Computed values

Crystal & System & Method & Remark & Cu–O(ligand) WBI & Wiberg bond order from Cu to the ligand's OH & Smallest WBI between Cu and a coordinated water molecule & Cu–H₂O Wiberg bond order (highest value) \\
\hline
[Cu(H2O2)(O2)(H2O)4]⁺ cation in water & octahedral, triplet, ligand bound by 1 O and 1 OH, protonated at O and coordinated O; ligand, in any protonation state: peroxide & ωB97M-V/SMD//B3LYP-D4 with no outer waters & a ligand is largely a radical, so the oxidation state is only formal & 0.37 & 0.05 & 0.08 & 0.15 \\